Compound & Symmetry & Case & Functional & Compression modulus [GPa] \\
\hline
Au2Al2SeS3 & C2 & on the lattice of Ag2Al2SeS3 & PET-MAD-S 1.6 (machine-learned potential) & 33 \\